DFT results

compound, space group, system, theory, remark, result
InIrRhTi, I-4m2, +0.5% (001) biaxial strain, HSE, -, mean density of states in a window of roughly ±0.2 eV centred on E_F 0.229 states/eV per atom; Fermi-surface average of v_F 7.776 10⁵ m/s; energy difference ΔE with respect to the unstrained lattice 0.797 meV/atom; mean biaxial stress (tension positive) 1.566 GPa
Pb2S2SnTe, P-3m1, P = 6 GPa, MACE-MPA-0 (machine-learned potential), -, average volume per atom 26.1 Å³/atom
AlInLi2S3Se, P1, +1.6% (001) biaxial strain, r²SCAN, -, average volume per atom 22.3 Å³/atom
Ba3La, Pm-3m, -, HSE, doubtful, mean density of states in a window of roughly ±0.2 eV centred on E_F 1.788 states/eV per atom